Calculated properties

At the hybrid DFT (HSE06) level, C incorporated on the N sublattice in AlBNP (No. 26) (1 out of 8) (remark: doubtful: it includes the strain energy of another functional's geometry) shows a substitution energy of 2.89 eV.
According to DFT (r2SCAN), W substituting for In in hexagonal InGaO3 (P63/mmc) (1 in 8) (remark: doubtful: the moment doesn't fit the electron count, so bands are partly filled on this k-mesh) has a net spin magnetization integrated over the cell of 2.871 μ_B and a maximum local spin moment of 1.615 μ_B.
According to hybrid DFT (HSE06), a (11-20) slab of MgSnCoF6 (No. 149) (thickness t = 8.0 Å) has an electron affinity χ of 2.33 eV.
According to r²SCAN+rVV10, TiSnSe4 (No. 13) (remark: doubtful: it includes the strain energy of another functional's geometry) has a formation energy from the elements of -0.82 eV/atom.